Simulation summary

Within ωB97M-V/SMD//B3LYP-D4, the aqueous cleavage of the Si-O bond of Si(OH)2-O in the ring Si(OH)2O(SiH2O)4 (a cluster model of SiO2) by HF with H3O⁺ (1 M pre-complexed etchant, +3 explicit H2O, associative route) (remark: this method missed its lab check) is found to have a gas-phase electronic contribution to the activation free energy at 25 °C of -19.0 kJ mol⁻¹, a solvation contribution to the Gibbs free energy of activation (implicit solvent, 25 °C) of -0.6 kJ mol⁻¹, a ZPE contribution to ΔG‡ at 25 °C of 18.4 kJ mol⁻¹, a thermal correction to ΔH‡ at 25 °C (ZPE not included) of -3.2 kJ mol⁻¹ and an entropic barrier −TΔS‡ at 25 °C of 66.0 kJ mol⁻¹. Within ωB97M-V/SMD//B3LYP-D4, the cleavage of the B–F bond of [B(OH)F$_{2}$-F]⁻ by OH⁻ in water (3 extra explicit H2O, [etchant] = 1 M, dissociative mechanism) (remark: this method missed its lab check; continuum solvation is poor at so high a charge) is found to have a gas-phase electronic contribution to the activation free energy at 25 °C of 281.4 kJ mol⁻¹, a solvation contribution to the Gibbs free energy of activation (implicit solvent, 25 °C) of -266.6 kJ mol⁻¹, a ZPE contribution to ΔG‡ at 25 °C of 14.7 kJ mol⁻¹, a thermal correction to ΔH‡ at 25 °C (ZPE not included) of -2.9 kJ mol⁻¹ and an entropic barrier −TΔS‡ at 25 °C of 56.8 kJ mol⁻¹. Within ωB97M-V/SMD//B3LYP-D4, Si–Si oxidation in SiH(SiH$_{3}$)(OH)–SiH$_{3}$ (Si cluster model) by CH3COOOH(aq) (explicit solvation by 3 extra waters, 1 molar etchant, oxidation in more than one elementary step) (remark: this method missed its lab check) is found to have a gas-phase electronic contribution to the activation free energy at 25 °C of 18.2 kJ mol⁻¹, a solvation contribution to the Gibbs free energy of activation (implicit solvent, 25 °C) of 4.5 kJ mol⁻¹, a ZPE contribution to ΔG‡ at 25 °C of 4.4 kJ mol⁻¹, a thermal correction to ΔH‡ at 25 °C (ZPE not included) of -2.7 kJ mol⁻¹ and an entropic barrier −TΔS‡ at 25 °C of 60.0 kJ mol⁻¹. the breaking of the Al-O bond in a cluster model of Al$_{2}$O$_{3}$, Al(OH)$_{2}$(H$_{2}$O)-OAl(OH)$_{2}$(H$_{2}$O), on reaction with HCl in the aqueous phase (3 extra explicit H2O, [preassociated etchant] = 1 M, via initial coordination of the entering group to the metal) was studied in ωB97M-V/SMD//B3LYP-D4 (remark: this method missed its lab check; the metal has fewer neighbors than in many solids, so may react far more easily than its film; the metal may hold too few waters; ωB97M-V's barriers on metals are below measured ones; forms with a further bridge, which can be much lower, were left out), where its gas-phase electronic contribution to the activation free energy at 25 °C equals 22.5 kJ mol⁻¹, its solvation contribution to the Gibbs free energy of activation (implicit solvent, 25 °C) equals 40.7 kJ mol⁻¹, its ZPE contribution to ΔG‡ at 25 °C equals -3.3 kJ mol⁻¹, its thermal correction to ΔH‡ at 25 °C (ZPE not included) equals -2.5 kJ mol⁻¹ and its entropic barrier −TΔS‡ at 25 °C equals 4.6 kJ mol⁻¹. the cleavage of the Si–O bond in Si(OH)$_{3}$-OH by aqueous HF$_{2}$⁻ (3 extra explicit H2O, [etchant] = 1 M, associative pathway) was studied in ωB97M-V/SMD//B3LYP-D4 (remark: this method missed its lab check), where its gas-phase electronic contribution to the activation free energy at 25 °C equals -82.2 kJ mol⁻¹, its solvation contribution to the Gibbs free energy of activation (implicit solvent, 25 °C) equals 65.7 kJ mol⁻¹, its ZPE contribution to ΔG‡ at 25 °C equals 10.6 kJ mol⁻¹, its thermal correction to ΔH‡ at 25 °C (ZPE not included) equals -3.0 kJ mol⁻¹ and its entropic barrier −TΔS‡ at 25 °C equals 58.0 kJ mol⁻¹. Within ωB97M-V/SMD//B3LYP-D4, the breaking of the Ge-O bond in a cluster model of GeO$_{2}$, GeCl$_{3}$-OGeH$_{3}$, on reaction with HF in the aqueous phase (3 extra explicit H2O, [etchant] = 1 M, associative pathway) (remark: this method missed its lab check) is found to have a gas-phase electronic contribution to the activation free energy at 25 °C of 31.6 kJ mol⁻¹, a solvation contribution to the Gibbs free energy of activation (implicit solvent, 25 °C) of -54.2 kJ mol⁻¹, a ZPE contribution to ΔG‡ at 25 °C of 7.5 kJ mol⁻¹, a thermal correction to ΔH‡ at 25 °C (ZPE not included) of -2.4 kJ mol⁻¹ and an entropic barrier −TΔS‡ at 25 °C of 60.4 kJ mol⁻¹. Si-O bond breaking by H2O in the water-solvated SiF$_{3}$-OSi(OSiH$_{3}$)$_{3}$ cluster model of SiO$_{2}$ (associative pathway in pure water, 3 extra explicit H2O) was studied in ωB97M-V/SMD//B3LYP-D4 (remark: this method missed its lab check), where its gas-phase electronic contribution to the activation free energy at 25 °C equals 21.1 kJ mol⁻¹, its solvation contribution to the Gibbs free energy of activation (implicit solvent, 25 °C) equals 19.1 kJ mol⁻¹, its ZPE contribution to ΔG‡ at 25 °C equals -5.7 kJ mol⁻¹, its thermal correction to ΔH‡ at 25 °C (ZPE not included) equals 1.3 kJ mol⁻¹ and its entropic barrier −TΔS‡ at 25 °C equals -2.0 kJ mol⁻¹. the cleavage of the Si–N bond of the silicon nitride cluster model Si(NH$_{2}$)$_{2}$F-NHSiH$_{3}$ by H$_{2}$SO$_{4}$ in aqueous solution (1 M pre-complexed etchant, +3 explicit H2O, associative route) was studied in ωB97M-V/SMD//B3LYP-D4 (remark: this method missed its lab check; probably overstates the barrier, as another protonated group would leave first; ωB97M-V's Si-N barriers are far below those from measured etch rates), where its gas-phase electronic contribution to the activation free energy at 25 °C equals 13.7 kJ mol⁻¹, its solvation contribution to the Gibbs free energy of activation (implicit solvent, 25 °C) equals 37.5 kJ mol⁻¹, its ZPE contribution to ΔG‡ at 25 °C equals -10.5 kJ mol⁻¹, its thermal correction to ΔH‡ at 25 °C (ZPE not included) equals 2.4 kJ mol⁻¹ and its entropic barrier −TΔS‡ at 25 °C equals -6.6 kJ mol⁻¹. Within ωB97M-V/SMD//B3LYP-D4, the Ge(GeH$_{3}$)$_{2}$F–H + HF reaction in water (Ge–H cleavage, germanium cluster model) (3 extra explicit H2O, [etchant] = 1 M, associative pathway) (remark: this method missed its lab check; ωB97M-V's barriers for Ge and SiGe are far above those from measured etch rates) is found to have a gas-phase electronic contribution to the activation free energy at 25 °C of 106.9 kJ mol⁻¹, a solvation contribution to the Gibbs free energy of activation (implicit solvent, 25 °C) of -26.3 kJ mol⁻¹, a ZPE contribution to ΔG‡ at 25 °C of -7.0 kJ mol⁻¹, a thermal correction to ΔH‡ at 25 °C (ZPE not included) of 2.7 kJ mol⁻¹ and an entropic barrier −TΔS‡ at 25 °C of 45.9 kJ mol⁻¹. the scission of the Si-N bond of Si(NHSiH$_{3}$)$_{2}$(NH$_{2}$)-NHSiH$_{3}$ (a Si3N4 model cluster) by OH⁻ in aqueous solution (3 extra explicit H2O, [etchant] = 1 M, associative pathway) was studied in ωB97M-V/SMD//B3LYP-D4 (remark: this method missed its lab check; ωB97M-V's Si-N barriers are far below those from measured etch rates), where its gas-phase electronic contribution to the activation free energy at 25 °C equals -80.5 kJ mol⁻¹, its solvation contribution to the Gibbs free energy of activation (implicit solvent, 25 °C) equals 57.7 kJ mol⁻¹, its ZPE contribution to ΔG‡ at 25 °C equals 13.5 kJ mol⁻¹, its thermal correction to ΔH‡ at 25 °C (ZPE not included) equals -7.1 kJ mol⁻¹ and its entropic barrier −TΔS‡ at 25 °C equals 71.6 kJ mol⁻¹. the Ga(OH)$_{2}$(H$_{2}$O)-OGa(OH)$_{2}$(H$_{2}$O) + 2 HF reaction (aqueous, Ga-O cleavage, Ga$_{2}$O$_{3}$ cluster model) (3 extra explicit H2O, [preassociated etchant] = 1 M, via initial coordination of the entering group to the metal) was studied in ωB97M-V/SMD//B3LYP-D4 (remark: this method missed its lab check; the metal has fewer neighbors than in many solids, so may react far more easily than its film; the metal may hold too few waters; ωB97M-V's barriers on metals are below measured ones; forms with a further bridge, which can be much lower, were left out), where its gas-phase electronic contribution to the activation free energy at 25 °C equals 0.4 kJ mol⁻¹, its solvation contribution to the Gibbs free energy of activation (implicit solvent, 25 °C) equals 44.2 kJ mol⁻¹, its ZPE contribution to ΔG‡ at 25 °C equals 0.1 kJ mol⁻¹, its thermal correction to ΔH‡ at 25 °C (ZPE not included) equals -4.4 kJ mol⁻¹ and its entropic barrier −TΔS‡ at 25 °C equals 8.1 kJ mol⁻¹. HF/H$_{3}$PO$_{4}$-induced Si–O scission in Si(OSiH$_{3}$)F$_{2}$-OSiH$_{3}$ (a cluster mimicking SiO$_{2}$) in aqueous medium (1 M pre-complexed etchant, +3 explicit H2O, associative route) was studied in ωB97M-V/SMD//B3LYP-D4 (remark: this method missed its lab check), where its gas-phase electronic contribution to the activation free energy at 25 °C equals -33.1 kJ mol⁻¹, its solvation contribution to the Gibbs free energy of activation (implicit solvent, 25 °C) equals 9.8 kJ mol⁻¹, its ZPE contribution to ΔG‡ at 25 °C equals 13.6 kJ mol⁻¹, its thermal correction to ΔH‡ at 25 °C (ZPE not included) equals -3.3 kJ mol⁻¹ and its entropic barrier −TΔS‡ at 25 °C equals 66.3 kJ mol⁻¹. the breaking of the In-O bond in a cluster model of In$_{2}$O$_{3}$, In(OH)F(H$_{2}$O)-OIn(OH)$_{2}$(H$_{2}$O), on reaction with HCl in the aqueous phase (3 extra explicit H2O, [preassociated etchant] = 1 M, via initial coordination of the entering group to the metal) was studied in ωB97M-V/SMD//B3LYP-D4 (remark: this method missed its lab check; the metal has fewer neighbors than in many solids, so may react far more easily than its film; the metal may hold too few waters; ωB97M-V's barriers on metals are below measured ones; forms with a further bridge, which can be much lower, were left out), where its gas-phase electronic contribution to the activation free energy at 25 °C equals 89.2 kJ mol⁻¹, its solvation contribution to the Gibbs free energy of activation (implicit solvent, 25 °C) equals -45.2 kJ mol⁻¹, its ZPE contribution to ΔG‡ at 25 °C equals -0.1 kJ mol⁻¹, its thermal correction to ΔH‡ at 25 °C (ZPE not included) equals -1.9 kJ mol⁻¹ and its entropic barrier −TΔS‡ at 25 °C equals 2.9 kJ mol⁻¹. Within ωB97M-V/SMD//B3LYP-D4, the OH⁻-induced cleavage in water of the Si-Si bond in the Si(OH)-Si dimer of a silicon cluster model (a nine-atom Si(100) cage plus H caps) (direct reaction in 1 M etchant without forming an adduct, 3 extra explicit solvent waters) (remark: this method missed its lab check; a lower path may exist) is found to have a gas-phase electronic contribution to the activation free energy at 25 °C of 56.2 kJ mol⁻¹, a solvation contribution to the Gibbs free energy of activation (implicit solvent, 25 °C) of 9.9 kJ mol⁻¹, a ZPE contribution to ΔG‡ at 25 °C of -7.3 kJ mol⁻¹, a thermal correction to ΔH‡ at 25 °C (ZPE not included) of -2.8 kJ mol⁻¹ and an entropic barrier −TΔS‡ at 25 °C of 9.6 kJ mol⁻¹. Within ωB97M-V/SMD//B3LYP-D4, the reaction of the MoO$_{3}$ model cluster MoO$_{2}$(OH)-OMoO$_{2}$OH with HF$_{2}$⁻ and NH$_{4}$⁺ in water that breaks the Mo–O bond (3 extra explicit H2O, [preassociated etchant] = 1 M, via initial coordination of the entering group to the metal) (remark: this method missed its lab check; the metal has fewer neighbors than in many solids, so may react far more easily than its film; the metal may hold too few waters; ωB97M-V's barriers on metals are below measured ones; forms with a further bridge, which can be much lower, were left out) is found to have a gas-phase electronic contribution to the activation free energy at 25 °C of -61.2 kJ mol⁻¹, a solvation contribution to the Gibbs free energy of activation (implicit solvent, 25 °C) of 2.3 kJ mol⁻¹, a ZPE contribution to ΔG‡ at 25 °C of 12.5 kJ mol⁻¹, a thermal correction to ΔH‡ at 25 °C (ZPE not included) of -5.1 kJ mol⁻¹ and an entropic barrier −TΔS‡ at 25 °C of 68.8 kJ mol⁻¹. Within ωB97M-V/SMD//B3LYP-D4, Si-N bond breaking by OH⁻ (aqueous, SiO_xN_y cluster model Si(NHSiH$_{3}$)(OSiH$_{3}$)(OH)-NHSiH$_{3}$) (3 extra explicit H2O, [etchant] = 1 M, associative pathway) (remark: this method missed its lab check; ωB97M-V's Si-N barriers are far below those from measured etch rates) is found to have a gas-phase electronic contribution to the activation free energy at 25 °C of 14.3 kJ mol⁻¹, a solvation contribution to the Gibbs free energy of activation (implicit solvent, 25 °C) of 33.0 kJ mol⁻¹, a ZPE contribution to ΔG‡ at 25 °C of -7.5 kJ mol⁻¹, a thermal correction to ΔH‡ at 25 °C (ZPE not included) of -0.7 kJ mol⁻¹ and an entropic barrier −TΔS‡ at 25 °C of 0.7 kJ mol⁻¹.